Relaxed structures from a DFT study of W on Nb's site at the 1/2⟨111⟩ edge dislocation in Nb (Im-3m)

They can include metastable forms and reference structures, such as a clean host or a free molecule. Learned potentials proposed many of the starting structures, and made any amorphous part.

The defect in the dipole's cell (Nb413W), relaxed in PBEsol with the first 233 atoms held:
414
Lattice="32.6508 0 0 0.5205 27.8185 -2.6723 0 0 8.0168" pbc="T T T"
Nb 3.41 17.716 -1.375
Nb 6.192 17.789 -1.361
Nb 11.954 26.943 -1.353
Nb 9.033 27.004 -1.351
Nb 8.995 17.804 -1.336
Nb 3.279 22.367 -1.34
Nb 6.155 22.422 -1.344
Nb 9.017 22.437 -1.348
Nb 32.827 26.71 -1.335
Nb 3.171 26.859 -1.346
Nb 6.121 26.969 -1.348
Nb 3.302 5.685 -0.053
Nb 6.39 5.885 -0.086
Nb 30.233 0.993 -0.014
Nb 0.581 1.146 -0.026
Nb 15.481 1.141 0.003
Nb 3.584 1.307 -0.032
Nb 12.477 1.31 0.004
Nb 6.557 1.438 -0.029
Nb 9.505 1.443 -0.002
Nb 21.5 5.403 -0.008
Nb 24.36 5.384 -0.013
Nb 27.224 5.407 -0.016
Nb 18.624 5.462 0.002
Nb 30.104 5.469 -0.021
Nb 0.351 5.561 -0.037
Nb 15.724 5.557 0.021
Nb 12.765 5.692 0.037
Nb 29.946 10.129 0.016
Nb 32.67 10.267 0.012
Nb 2.693 10.448 0
Nb 13.425 10.468 -0.014
Nb 5.356 10.669 -0.003
Nb 10.761 10.688 -0.009
Nb 8.059 10.792 -0.005
Nb 2.559 15.285 -0.034
Nb 5.293 15.411 -0.029
Nb 10.831 15.423 0.014
Nb 8.061 15.461 -0.008
Nb 2.405 20.04 -0.023
Nb 5.227 20.105 -0.019
Nb 8.063 20.132 -0.009
Nb 10.899 20.116 -0.001
Nb 2.25 24.59 0.007
Nb 5.172 24.683 -0.001
Nb 8.065 24.728 -0.011
Nb 10.952 24.707 -0.021
Nb 9.659 5.895 0.06
Nb 4.67 8.166 1.25
Nb 7.227 8.385 1.241
Nb 20.5 3.145 1.339
Nb 23.394 3.094 1.328
Nb 26.281 3.11 1.319
Nb 17.57 3.249 1.349
Nb 29.187 3.184 1.31
Nb 32.135 3.3 1.299
Nb 2.482 3.455 1.286
Nb 5.515 3.633 1.29
Nb 8.533 3.694 1.328
Nb 20.587 7.726 1.312
Nb 23.418 7.691 1.316
Nb 26.255 7.699 1.328
Nb 29.085 7.746 1.334
Nb 17.778 7.8 1.318
Nb 31.895 7.833 1.331
Nb 15.009 7.916 1.344
Nb 2.006 7.959 1.305
Nb 1.711 12.812 1.332
Nb 4.395 12.996 1.317
Nb 12.624 12.958 1.338
Nb 7.131 13.103 1.322
Nb 9.905 13.091 1.343
Nb 1.579 17.634 1.296
Nb 4.333 17.747 1.3
Nb 7.125 17.8 1.319
Nb 9.928 17.796 1.343
Nb 1.353 22.313 1.34
Nb 4.239 22.39 1.33
Nb 7.11 22.431 1.327
Nb 9.97 22.432 1.323
Nb 1.178 26.762 1.334
Nb 4.16 26.903 1.324
Nb 12.938 26.906 1.319
Nb 7.095 26.991 1.324
Nb 10.002 26.994 1.32
Nb 14.587 3.4 1.363
Nb 11.556 3.588 1.361
Nb 12.324 8.103 1.392
Nb 9.76 8.363 1.449
Nb 1.583 1.199 2.643
Nb 4.579 1.356 2.639
Nb 7.54 1.46 2.65
Nb 31.067 5.497 2.647
Nb 1.327 5.598 2.631
Nb 4.307 5.744 2.611
Nb 7.445 5.911 2.619
Nb 0.761 15.171 2.644
Nb 3.465 15.334 2.638
Nb 6.213 15.436 2.649
Nb 3.344 20.066 2.65
Nb 11.918 24.685 2.648
Nb 31.23 1.042 2.654
Nb 13.477 1.254 2.675
Nb 10.491 1.409 2.674
Nb 19.585 5.438 2.669
Nb 22.454 5.392 2.662
Nb 25.314 5.388 2.658
Nb 28.182 5.424 2.655
Nb 16.697 5.521 2.687
Nb 13.761 5.641 2.702
Nb 10.708 5.841 2.738
Nb 30.86 10.171 2.688
Nb 0.913 10.322 2.68
Nb 14.311 10.4 2.653
Nb 3.578 10.52 2.668
Nb 11.655 10.622 2.663
Nb 6.257 10.727 2.669
Nb 8.96 10.781 2.669
Nb 11.748 15.392 2.689
Nb 8.987 15.458 2.673
Nb 6.172 20.118 2.656
Nb 9.008 20.131 2.667
Nb 32.925 24.504 2.688
Nb 3.228 24.626 2.676
Nb 6.139 24.705 2.668
Nb 9.026 24.729 2.659
Nb 5.519 8.267 3.889
Nb 21.468 3.121 4.008
Nb 24.356 3.092 3.997
Nb 27.246 3.13 3.988
Nb 18.552 3.208 4.018
Nb 30.165 3.218 3.98
Nb 0.478 3.348 3.967
Nb 15.587 3.345 4.031
Nb 3.492 3.516 3.958
Nb 12.568 3.525 4.036
Nb 6.523 3.672 3.973
Nb 9.539 3.677 4.014
Nb 21.529 7.71 3.985
Nb 24.364 7.689 3.992
Nb 27.2 7.711 4.003
Nb 18.711 7.77 3.987
Nb 30.025 7.771 4.008
Nb 0.172 7.871 3.996
Nb 15.926 7.873 4.006
Nb 2.905 8.016 3.965
Nb 13.208 8.029 4.043
Nb 8.07 8.384 3.988
Nb 32.579 12.689 4.011
Nb 2.602 12.876 4
Nb 5.299 13.046 3.986
Nb 8.057 13.111 4.001
Nb 10.819 13.059 4.019
Nb 2.492 17.678 3.969
Nb 5.261 17.772 3.977
Nb 8.06 17.805 4
Nb 10.86 17.782 4.021
Nb 2.317 22.342 4.008
Nb 5.198 22.408 4.001
Nb 8.063 22.436 3.999
Nb 10.923 22.423 3.994
Nb 31.825 26.657 4.012
Nb 2.176 26.812 4.002
Nb 5.144 26.94 3.997
Nb 13.928 26.86 3.991
Nb 8.065 27.003 3.995
Nb 10.976 26.972 3.992
Nb 10.613 8.295 4.126
Nb 29.24 0.946 5.333
Nb 32.231 1.093 5.322
Nb 14.479 1.197 5.348
Nb 2.585 1.254 5.315
Nb 5.571 1.402 5.312
Nb 11.483 1.362 5.349
Nb 8.523 1.462 5.334
Nb 20.543 5.418 5.339
Nb 23.407 5.386 5.333
Nb 26.268 5.395 5.329
Nb 29.142 5.445 5.326
Nb 32.032 5.528 5.313
Nb 2.31 5.639 5.299
Nb 5.342 5.82 5.266
Nb 15.199 10.337 5.321
Nb 1.804 10.383 5.349
Nb 12.541 10.544 5.335
Nb 4.464 10.599 5.34
Nb 9.86 10.743 5.339
Nb 7.158 10.771 5.339
Nb 1.658 15.23 5.313
Nb 4.376 15.377 5.312
Nb 7.136 15.454 5.328
Nb 1.47 20.009 5.324
Nb 4.285 20.088 5.324
Nb 7.117 20.128 5.332
Nb 9.954 20.126 5.343
Nb 4.203 24.656 5.346
Nb 7.102 24.72 5.337
Nb 9.988 24.722 5.328
Nb 17.661 5.49 5.352
Nb 14.746 5.596 5.37
Nb 11.752 5.76 5.393
Nb 8.58 5.912 5.356
Nb 31.768 10.217 5.36
Nb 9.91 15.445 5.353
Nb 1.266 24.55 5.356
Nb 31.147 3.257 6.648
Nb 1.477 3.4 6.634
Nb 4.504 3.579 6.631
Nb 3.794 8.084 6.621
Nb 6.368 8.347 6.551
Nb 22.432 3.104 6.676
Nb 25.318 3.097 6.667
Nb 19.529 3.174 6.687
Nb 28.215 3.155 6.657
Nb 16.581 3.294 6.699
Nb 13.58 3.459 6.709
Nb 10.547 3.64 6.699
Nb 7.53 3.692 6.659
Nb 19.647 7.746 6.658
Nb 22.473 7.699 6.658
Nb 25.31 7.691 6.669
Nb 28.143 7.726 6.677
Nb 16.848 7.834 6.669
Nb 30.961 7.8 6.679
Nb 1.093 7.912 6.66
Nb 14.101 7.968 6.701
Nb 8.903 8.386 6.742
Nb 0.82 12.751 6.68
Nb 3.497 12.938 6.667
Nb 11.725 13.014 6.689
Nb 6.211 13.083 6.66
Nb 8.982 13.107 6.681
Nb 11.458 8.194 6.768
Nb 22.582 17.104 -1.352
Nb 25.283 17.051 -1.353
Nb 27.981 17.198 -1.353
Nb 19.906 17.308 -1.35
Nb 30.642 17.416 -1.362
Nb 0.673 17.586 -1.374
Nb 23.796 21.907 -1.406
Nb 20.659 22.078 -1.41
Nb 17.673 22.238 -1.386
Nb 14.759 22.343 -1.366
Nb 11.879 22.411 -1.353
Nb 23.888 26.358 -1.353
Nb 20.928 26.473 -1.363
Nb 17.929 26.643 -1.363
Nb 14.925 26.809 -1.357
Nb 17.246 17.507 -1.336
Nb 14.545 17.658 -1.322
Nb 11.788 17.762 -1.32
Nb 27.049 21.972 -1.268
Nb 30.102 22.167 -1.309
Nb 33.039 22.282 -1.326
Nb 26.839 26.405 -1.327
Nb 29.822 26.55 -1.328
Nb 21.845 19.547 -0.112
Nb 19.235 19.816 -0.055
Nb 19.841 24.314 -0.055
Nb 24.351 0.814 -0.009
Nb 21.44 0.856 -0.006
Nb 27.269 0.869 -0.012
Nb 18.483 0.977 -0.005
Nb 21.574 10.048 -0.038
Nb 24.37 10.018 -0.019
Nb 27.171 10.043 0.005
Nb 18.806 10.138 -0.041
Nb 16.091 10.28 -0.029
Nb 24.376 14.721 -0.018
Nb 21.622 14.785 -0.033
Nb 27.138 14.765 -0.001
Nb 18.927 14.949 -0.019
Nb 29.841 14.924 -0.012
Nb 16.255 15.135 0
Nb 32.517 15.11 -0.025
Nb 13.566 15.306 0.015
Nb 24.388 19.462 -0.016
Nb 29.54 19.784 0.026
Nb 32.263 19.936 -0.009
Nb 16.508 19.963 -0.02
Nb 13.718 20.062 -0.003
Nb 22.87 24.147 -0.038
Nb 25.883 24.139 0.007
Nb 28.912 24.284 0.029
Nb 16.825 24.494 -0.046
Nb 31.931 24.457 0.021
Nb 13.863 24.627 -0.032
Nb 26.942 19.522 0.109
Nb 21.705 21.978 1.244
Nb 20.692 12.446 1.295
Nb 23.448 12.373 1.309
Nb 26.22 12.382 1.333
Nb 28.974 12.472 1.346
Nb 17.978 12.589 1.303
Nb 31.683 12.629 1.342
Nb 15.3 12.77 1.319
Nb 23.479 17.081 1.326
Nb 26.184 17.088 1.318
Nb 20.789 17.229 1.324
Nb 28.869 17.276 1.32
Nb 18.132 17.447 1.333
Nb 31.532 17.478 1.305
Nb 15.451 17.612 1.347
Nb 18.653 22.195 1.28
Nb 15.721 22.313 1.298
Nb 12.836 22.393 1.316
Nb 21.92 26.42 1.309
Nb 24.872 26.354 1.33
Nb 27.83 26.45 1.347
Nb 18.933 26.583 1.311
Nb 30.824 26.605 1.342
Nb 15.926 26.755 1.313
Nb 12.712 17.734 1.353
Nb 24.937 21.911 1.355
Nb 28.096 22.052 1.384
Nb 31.088 22.211 1.356
W 22.689 19.442 2.531
Nb 22.504 10.032 2.639
Nb 19.724 10.101 2.631
Nb 16.989 10.228 2.638
Nb 22.532 14.748 2.641
Nb 19.819 14.888 2.648
Nb 20.138 19.742 2.599
Nb 17.423 19.924 2.642
Nb 20.855 24.241 2.618
Nb 17.823 24.438 2.621
Nb 14.843 24.589 2.636
Nb 22.414 0.833 2.667
Nb 25.321 0.823 2.662
Nb 19.476 0.928 2.667
Nb 28.251 0.904 2.661
Nb 16.485 1.084 2.673
Nb 25.305 10.021 2.662
Nb 28.1 10.065 2.683
Nb 25.301 14.724 2.66
Nb 28.045 14.81 2.669
Nb 30.733 14.987 2.654
Nb 17.146 15.075 2.667
Nb 14.467 15.253 2.683
Nb 25.219 19.449 2.728
Nb 30.436 19.844 2.685
Nb 0.537 19.975 2.656
Nb 14.651 20.035 2.667
Nb 11.841 20.102 2.672
Nb 23.874 24.124 2.65
Nb 26.891 24.172 2.693
Nb 29.924 24.348 2.701
Nb 27.792 19.624 2.754
Nb 22.733 21.887 3.871
Nb 19.645 22.145 3.945
Nb 21.606 12.412 3.971
Nb 24.372 12.365 3.989
Nb 27.142 12.402 4.011
Nb 18.878 12.536 3.971
Nb 29.882 12.519 4.019
Nb 16.191 12.709 3.986
Nb 13.519 12.897 4.004
Nb 24.383 17.04 3.985
Nb 27.086 17.136 3.989
Nb 21.684 17.171 3.982
Nb 29.755 17.349 3.987
Nb 19.018 17.381 3.999
Nb 32.426 17.535 3.974
Nb 16.351 17.563 4.014
Nb 13.631 17.699 4.025
Nb 29.112 22.12 4.044
Nb 32.067 22.248 4.025
Nb 16.691 22.277 3.963
Nb 13.796 22.371 3.984
Nb 22.905 26.379 3.986
Nb 25.853 26.369 4.013
Nb 19.934 26.525 3.983
Nb 28.823 26.498 4.018
Nb 16.928 26.699 3.983
Nb 26.023 21.92 4.072
Nb 23.547 19.431 5.221
Nb 20.997 19.656 5.232
Nb 23.384 0.816 5.338
Nb 26.293 0.843 5.334
Nb 20.461 0.887 5.34
Nb 17.486 1.029 5.343
Nb 23.436 10.021 5.318
Nb 26.239 10.028 5.343
Nb 20.646 10.071 5.304
Nb 17.894 10.181 5.306
Nb 23.454 14.726 5.319
Nb 26.224 14.732 5.34
Nb 20.72 14.832 5.315
Nb 28.945 14.863 5.337
Nb 18.038 15.012 5.334
Nb 31.625 15.049 5.323
Nb 18.341 19.874 5.299
Nb 31.344 19.894 5.347
Nb 15.582 20.002 5.334
Nb 12.781 20.084 5.344
Nb 24.875 24.12 5.336
Nb 21.863 24.185 5.295
Nb 18.83 24.379 5.291
Nb 15.833 24.542 5.304
Nb 12.888 24.659 5.316
Nb 29.025 10.094 5.359
Nb 15.363 15.196 5.35
Nb 12.66 15.353 5.361
Nb 26.084 19.459 5.449
Nb 28.655 19.712 5.391
Nb 27.9 24.223 5.373
Nb 30.931 24.405 5.371
Nb 22.526 12.39 6.647
Nb 19.781 12.486 6.64
Nb 25.298 12.367 6.67
Nb 28.06 12.432 6.688
Nb 17.082 12.647 6.652
Nb 30.785 12.571 6.689
Nb 14.41 12.832 6.669

The defect in the dipole's cell (Nb413W), relaxed in PBEsol with the first 233 atoms held:
414
Lattice="32.6508 0 0 0.5205 27.8185 -2.6723 0 0 8.0168" pbc="T T T"
Nb 3.41 17.716 -1.375
Nb 6.192 17.789 -1.361
Nb 11.879 22.409 -1.353
Nb 14.924 26.809 -1.356
Nb 11.954 26.943 -1.353
Nb 9.033 27.004 -1.351
Nb 8.995 17.804 -1.336
Nb 11.789 17.762 -1.32
Nb 3.279 22.367 -1.34
Nb 6.155 22.422 -1.344
Nb 9.017 22.437 -1.348
Nb 32.827 26.71 -1.335
Nb 3.171 26.859 -1.346
Nb 6.121 26.969 -1.348
Nb 3.302 5.685 -0.053
Nb 6.39 5.885 -0.086
Nb 30.233 0.993 -0.014
Nb 0.581 1.146 -0.026
Nb 15.481 1.141 0.003
Nb 3.584 1.307 -0.032
Nb 12.477 1.31 0.004
Nb 6.557 1.438 -0.029
Nb 9.505 1.443 -0.002
Nb 21.5 5.403 -0.008
Nb 24.36 5.384 -0.013
Nb 27.224 5.407 -0.016
Nb 18.624 5.462 0.002
Nb 30.104 5.469 -0.021
Nb 0.351 5.561 -0.037
Nb 15.724 5.557 0.021
Nb 12.765 5.692 0.037
Nb 16.091 10.279 -0.03
Nb 32.67 10.267 0.012
Nb 2.693 10.448 0
Nb 13.425 10.468 -0.014
Nb 5.356 10.669 -0.003
Nb 10.761 10.688 -0.009
Nb 8.059 10.792 -0.005
Nb 2.559 15.285 -0.034
Nb 5.293 15.411 -0.029
Nb 10.831 15.423 0.014
Nb 8.061 15.461 -0.008
Nb 2.405 20.04 -0.023
Nb 5.227 20.105 -0.019
Nb 8.063 20.132 -0.009
Nb 10.899 20.116 -0.001
Nb 2.25 24.59 0.007
Nb 5.172 24.683 -0.001
Nb 8.065 24.728 -0.011
Nb 10.952 24.707 -0.021
Nb 9.659 5.895 0.06
Nb 4.67 8.166 1.25
Nb 7.227 8.385 1.241
Nb 20.5 3.145 1.339
Nb 23.394 3.094 1.328
Nb 26.281 3.11 1.319
Nb 17.57 3.249 1.349
Nb 29.187 3.184 1.31
Nb 32.135 3.3 1.299
Nb 2.482 3.455 1.286
Nb 5.515 3.633 1.29
Nb 8.533 3.694 1.328
Nb 20.587 7.726 1.312
Nb 23.418 7.691 1.316
Nb 26.255 7.699 1.328
Nb 29.085 7.746 1.334
Nb 17.778 7.8 1.318
Nb 31.895 7.833 1.331
Nb 15.009 7.916 1.344
Nb 2.006 7.959 1.305
Nb 1.711 12.812 1.332
Nb 4.395 12.996 1.317
Nb 12.624 12.958 1.338
Nb 7.131 13.103 1.322
Nb 9.905 13.091 1.343
Nb 4.333 17.747 1.3
Nb 7.125 17.8 1.319
Nb 9.928 17.796 1.343
Nb 4.239 22.39 1.33
Nb 7.11 22.431 1.327
Nb 9.97 22.432 1.323
Nb 1.178 26.762 1.334
Nb 4.16 26.903 1.324
Nb 12.938 26.906 1.319
Nb 7.095 26.991 1.324
Nb 10.002 26.994 1.32
Nb 14.587 3.4 1.363
Nb 11.556 3.588 1.361
Nb 12.324 8.103 1.392
Nb 9.76 8.363 1.449
Nb 1.583 1.199 2.643
Nb 4.579 1.356 2.639
Nb 7.54 1.46 2.65
Nb 31.067 5.497 2.647
Nb 1.327 5.598 2.631
Nb 4.307 5.744 2.611
Nb 7.445 5.911 2.619
Nb 3.465 15.334 2.638
Nb 6.213 15.436 2.649
Nb 3.344 20.066 2.65
Nb 11.918 24.685 2.648
Nb 31.23 1.042 2.654
Nb 16.484 1.085 2.673
Nb 13.477 1.254 2.675
Nb 10.491 1.409 2.674
Nb 19.585 5.438 2.669
Nb 22.454 5.392 2.662
Nb 25.314 5.388 2.658
Nb 28.182 5.424 2.655
Nb 16.697 5.521 2.687
Nb 13.761 5.641 2.702
Nb 10.708 5.841 2.738
Nb 30.86 10.171 2.688
Nb 0.913 10.322 2.68
Nb 14.311 10.4 2.653
Nb 3.578 10.52 2.668
Nb 11.655 10.622 2.663
Nb 6.257 10.727 2.669
Nb 8.96 10.781 2.669
Nb 11.748 15.392 2.689
Nb 8.987 15.458 2.673
Nb 6.172 20.118 2.656
Nb 9.008 20.131 2.667
Nb 11.842 20.102 2.672
Nb 3.228 24.626 2.676
Nb 6.139 24.705 2.668
Nb 9.026 24.729 2.659
Nb 5.519 8.267 3.889
Nb 21.468 3.121 4.008
Nb 24.356 3.092 3.997
Nb 27.246 3.13 3.988
Nb 18.552 3.208 4.018
Nb 30.165 3.218 3.98
Nb 0.478 3.348 3.967
Nb 15.587 3.345 4.031
Nb 3.492 3.516 3.958
Nb 12.568 3.525 4.036
Nb 6.523 3.672 3.973
Nb 9.539 3.677 4.014
Nb 21.529 7.71 3.985
Nb 24.364 7.689 3.992
Nb 27.2 7.711 4.003
Nb 18.711 7.77 3.987
Nb 30.025 7.771 4.008
Nb 0.172 7.871 3.996
Nb 15.926 7.873 4.006
Nb 2.905 8.016 3.965
Nb 13.208 8.029 4.043
Nb 8.07 8.384 3.988
Nb 2.602 12.876 4
Nb 13.518 12.897 4.004
Nb 5.299 13.046 3.986
Nb 8.057 13.111 4.001
Nb 10.819 13.059 4.019
Nb 2.492 17.678 3.969
Nb 5.261 17.772 3.977
Nb 8.06 17.805 4
Nb 10.86 17.782 4.021
Nb 2.317 22.342 4.008
Nb 5.198 22.408 4.001
Nb 8.063 22.436 3.999
Nb 10.923 22.423 3.994
Nb 2.176 26.812 4.002
Nb 5.144 26.94 3.997
Nb 13.928 26.86 3.991
Nb 8.065 27.003 3.995
Nb 10.976 26.972 3.992
Nb 10.613 8.295 4.126
Nb 32.231 1.093 5.322
Nb 14.479 1.197 5.348
Nb 2.585 1.254 5.315
Nb 5.571 1.402 5.312
Nb 11.483 1.362 5.349
Nb 8.523 1.462 5.334
Nb 20.543 5.418 5.339
Nb 23.407 5.386 5.333
Nb 26.268 5.395 5.329
Nb 29.142 5.445 5.326
Nb 32.032 5.528 5.313
Nb 2.31 5.639 5.299
Nb 5.342 5.82 5.266
Nb 15.199 10.337 5.321
Nb 1.804 10.383 5.349
Nb 12.541 10.544 5.335
Nb 4.464 10.599 5.34
Nb 9.86 10.743 5.339
Nb 7.158 10.771 5.339
Nb 1.658 15.23 5.313
Nb 4.376 15.377 5.312
Nb 7.136 15.454 5.328
Nb 4.285 20.088 5.324
Nb 7.117 20.128 5.332
Nb 9.954 20.126 5.343
Nb 4.203 24.656 5.346
Nb 7.102 24.72 5.337
Nb 9.988 24.722 5.328
Nb 12.888 24.658 5.317
Nb 17.661 5.49 5.352
Nb 14.746 5.596 5.37
Nb 11.752 5.76 5.393
Nb 8.58 5.912 5.356
Nb 31.768 10.217 5.36
Nb 9.91 15.445 5.353
Nb 12.66 15.353 5.362
Nb 1.266 24.55 5.356
Nb 31.147 3.257 6.648
Nb 1.477 3.4 6.634
Nb 4.504 3.579 6.631
Nb 3.794 8.084 6.621
Nb 6.368 8.347 6.551
Nb 22.432 3.104 6.676
Nb 25.318 3.097 6.667
Nb 19.529 3.174 6.687
Nb 28.215 3.155 6.657
Nb 16.581 3.294 6.699
Nb 13.58 3.459 6.709
Nb 10.547 3.64 6.699
Nb 7.53 3.692 6.659
Nb 19.647 7.746 6.658
Nb 22.473 7.699 6.658
Nb 25.31 7.691 6.669
Nb 28.143 7.726 6.677
Nb 16.848 7.834 6.669
Nb 30.961 7.8 6.679
Nb 1.093 7.912 6.66
Nb 14.101 7.968 6.701
Nb 8.903 8.386 6.742
Nb 0.82 12.751 6.68
Nb 3.497 12.938 6.667
Nb 11.725 13.014 6.689
Nb 6.211 13.083 6.66
Nb 8.982 13.107 6.681
Nb 11.458 8.194 6.768
Nb 25.288 17.046 -1.358
Nb 22.584 17.112 -1.359
Nb 27.984 17.198 -1.358
Nb 30.643 17.417 -1.364
Nb 0.675 17.586 -1.375
Nb 23.762 21.854 -1.442
Nb 20.638 22.093 -1.398
Nb 17.664 22.239 -1.384
Nb 14.758 22.343 -1.364
Nb 23.887 26.354 -1.353
Nb 20.93 26.474 -1.362
Nb 17.929 26.644 -1.362
Nb 19.905 17.314 -1.345
Nb 17.247 17.509 -1.333
Nb 14.546 17.658 -1.32
Nb 27.058 21.971 -1.279
Nb 30.105 22.167 -1.31
Nb 33.039 22.283 -1.327
Nb 26.836 26.399 -1.33
Nb 29.82 26.548 -1.329
Nb 21.855 19.566 -0.135
Nb 24.353 0.813 -0.009
Nb 21.441 0.856 -0.005
Nb 27.269 0.869 -0.012
Nb 18.483 0.978 -0.004
Nb 21.573 10.047 -0.038
Nb 24.37 10.017 -0.018
Nb 27.171 10.043 0.006
Nb 18.806 10.139 -0.04
Nb 29.945 10.129 0.016
Nb 24.378 14.715 -0.016
Nb 21.624 14.784 -0.031
Nb 27.139 14.762 -0.001
Nb 29.841 14.923 -0.013
Nb 18.929 14.951 -0.014
Nb 16.257 15.136 0.002
Nb 32.517 15.11 -0.026
Nb 13.567 15.306 0.016
Nb 24.397 19.421 -0.048
Nb 19.24 19.82 -0.05
Nb 29.542 19.782 0.023
Nb 32.265 19.937 -0.01
Nb 16.509 19.963 -0.015
Nb 13.719 20.061 -0.001
Nb 22.865 24.142 -0.039
Nb 25.878 24.132 -0.001
Nb 19.837 24.318 -0.05
Nb 28.91 24.281 0.026
Nb 16.824 24.494 -0.044
Nb 31.93 24.457 0.02
Nb 13.863 24.627 -0.031
Nb 26.942 19.523 0.097
Nb 20.69 12.444 1.297
Nb 23.448 12.373 1.31
Nb 26.222 12.379 1.334
Nb 28.974 12.471 1.346
Nb 17.977 12.589 1.304
Nb 31.683 12.629 1.341
Nb 15.3 12.77 1.319
Nb 23.483 17.057 1.321
Nb 26.185 17.087 1.316
Nb 20.792 17.235 1.326
Nb 28.87 17.274 1.317
Nb 18.137 17.447 1.336
Nb 31.533 17.478 1.304
Nb 1.579 17.634 1.296
Nb 15.455 17.613 1.35
Nb 24.914 21.903 1.323
Nb 21.687 22.004 1.256
Nb 18.652 22.196 1.288
Nb 1.353 22.314 1.34
Nb 15.722 22.312 1.302
Nb 12.836 22.392 1.317
Nb 21.92 26.424 1.311
Nb 24.87 26.352 1.327
Nb 27.828 26.447 1.345
Nb 18.931 26.587 1.31
Nb 30.823 26.604 1.341
Nb 15.924 26.756 1.313
Nb 12.713 17.734 1.354
Nb 28.091 22.048 1.377
Nb 31.088 22.21 1.354
Nb 22.504 10.031 2.64
Nb 19.723 10.101 2.631
Nb 16.989 10.228 2.638
Nb 22.533 14.746 2.642
Nb 0.76 15.171 2.643
Nb 22.699 19.465 2.559
Nb 20.129 19.751 2.608
Nb 17.428 19.922 2.648
Nb 23.876 24.124 2.647
Nb 20.851 24.249 2.623
Nb 17.82 24.44 2.623
Nb 14.842 24.588 2.637
Nb 22.415 0.833 2.666
Nb 25.321 0.821 2.662
Nb 19.475 0.93 2.666
Nb 28.25 0.903 2.66
Nb 25.305 10.021 2.663
Nb 28.1 10.065 2.683
Nb 25.301 14.724 2.663
Nb 28.044 14.811 2.669
Nb 19.821 14.889 2.651
Nb 30.734 14.987 2.654
Nb 17.147 15.075 2.67
Nb 14.468 15.254 2.684
Nb 25.227 19.457 2.732
Nb 27.792 19.62 2.745
Nb 30.438 19.844 2.681
Nb 0.538 19.975 2.654
Nb 14.652 20.033 2.669
Nb 26.888 24.17 2.686
Nb 29.921 24.345 2.698
Nb 32.925 24.506 2.687
Nb 22.761 21.908 3.92
Nb 21.606 12.412 3.971
Nb 24.373 12.365 3.99
Nb 27.141 12.404 4.011
Nb 18.877 12.536 3.972
Nb 29.881 12.519 4.019
Nb 16.191 12.709 3.987
Nb 32.578 12.69 4.011
Nb 24.381 17.055 4
Nb 27.089 17.14 3.985
Nb 21.679 17.159 4.002
Nb 19.022 17.384 4.005
Nb 29.756 17.351 3.985
Nb 32.427 17.535 3.973
Nb 16.354 17.563 4.018
Nb 13.631 17.699 4.026
Nb 19.642 22.148 3.952
Nb 29.109 22.116 4.04
Nb 32.066 22.249 4.022
Nb 16.688 22.278 3.966
Nb 13.795 22.37 3.985
Nb 22.908 26.382 3.984
Nb 25.853 26.37 4.009
Nb 19.934 26.527 3.983
Nb 28.823 26.497 4.017
Nb 16.927 26.699 3.984
Nb 31.825 26.658 4.012
Nb 26.025 21.933 4.054
W 23.555 19.387 5.246
Nb 23.385 0.818 5.338
Nb 26.293 0.842 5.333
Nb 20.461 0.888 5.339
Nb 29.238 0.945 5.332
Nb 17.485 1.03 5.343
Nb 23.437 10.022 5.318
Nb 26.239 10.029 5.343
Nb 20.646 10.071 5.304
Nb 17.894 10.181 5.307
Nb 23.452 14.726 5.32
Nb 26.224 14.737 5.34
Nb 20.718 14.832 5.317
Nb 28.946 14.864 5.336
Nb 18.038 15.015 5.337
Nb 31.625 15.049 5.322
Nb 21.023 19.672 5.259
Nb 18.338 19.878 5.307
Nb 31.346 19.894 5.344
Nb 1.469 20.01 5.323
Nb 15.583 20.002 5.337
Nb 12.782 20.084 5.344
Nb 24.873 24.116 5.333
Nb 21.862 24.186 5.296
Nb 18.825 24.383 5.292
Nb 15.829 24.545 5.305
Nb 29.025 10.094 5.359
Nb 15.364 15.197 5.352
Nb 26.078 19.47 5.435
Nb 28.662 19.712 5.388
Nb 27.898 24.22 5.368
Nb 30.93 24.404 5.369
Nb 22.526 12.387 6.648
Nb 19.782 12.488 6.642
Nb 25.297 12.367 6.671
Nb 28.06 12.432 6.688
Nb 17.083 12.648 6.654
Nb 30.785 12.571 6.689
Nb 14.41 12.833 6.669
